formula & symmetry & case & method & remark & result & observed \\
\hline
chalcopyrite magnesium silicon nitride & - & neutral silicon-on-nitrogen antisite defect, 32-atom supercell & r2SCAN & - & largest shift of a host atom 0.506 Å & - \\
monoclinic Ge3 Pt4 Si1 & #6 & silver-on-platinum substitution (site 3 of 4), with 6.25% silver & r2SCAN & - & density of states within about 0.4 eV of the Fermi level 0.277 states/eV per atom & - \\
orthorhombic Cd3 Mg1 O4 & #36 & - & r2SCAN & - & hole mass (harmonic mean over directions) 0.614 m_e & - \\
lanthanum orthoborate & - & (010) surface slab, ca. 8 Å thick & r2SCAN & - & electron affinity 2.53 eV & - \\
Sn5Sb & Cm & (010) surface, 9.1 Å film & rev-vdW-DF2 & doubtful: it includes the strain energy of another functional's geometry & surface energy 0.51 J/m2 & - \\
rhombohedral indium(II) telluride & #160 & freestanding sheet, 2L & PBE0@PBE & - & ionization potential 5.61 eV & - \\
tetragonal Co1 Fe3 & #123 & - & PBE & - & magnetic moment 2.26 μB/atom & Co1 Fe3 (phase not stated): saturation moment per atom = 2.5 μB (approximate peak value of Fe-Co alloys near this composition) \\
(100)-oriented monoclinic Ni1 Ru1 surface & #12 & 16.7 Å thick & PBE & doubtful: it includes the strain energy of another functional's geometry & surface energy 2.41 J/m2 & - \\
tetragonal iron trigallide & #136 & - & HSE06 & - & calculated widest gap near the Fermi level 0.941 eV; calculated gap between filled and empty levels 0.941 eV & - \\
SnGe2Te3 & Cm & (010) surface, 8.6 Å film & PW91 & - & electron affinity 3.88 eV & - \\
bcc elemental chromium & - & - & PBEsol & doubtful & density of states within about 0.4 eV of the Fermi level 0.764 states/eV per atom & - \\
cubic Cd3 Te4 Zn1 & #215 & - & PBE & - & volume 34.6 Å³/atom & - \\
Mg2GeSiN4 & P21 & O substituting for N (site 4 of 4), 1 in 16 & PBEsol & - & lattice constant a 5.413 Å; lattice constant b 5.104 Å; lattice constant c 6.559 Å; mean distance from the doped site to its 4 nearest neighbours 2.004 Å; change in volume per atom 1.192 % & - \\
monoclinic Bi1 Sb1 Sn1 Te4 & #12 & - & PBEsol & doubtful: it includes the strain energy of another functional's geometry & formation energy -0.19 eV/atom & - \\
tetragonal Al5 Ni3 & #123 & neutral vacancy on the nickel sublattice (site 3 of 3), 32-atom supercell & PBEsol & - & mean outward shift of the defect site's first shell of neighbours -0.027 Å; largest shift of a host atom 0.223 Å & - \\
WTe2 & - & Mo substituting for W in a sheet, 1 in 12 & PBE & - & ionization potential 4.70 eV & - \\